{"formula": "Ba4PTe2Br", "sg": "I4/mmm", "xc": "MS-B86bl", "CBM effective mass [mₑ]": 0.41}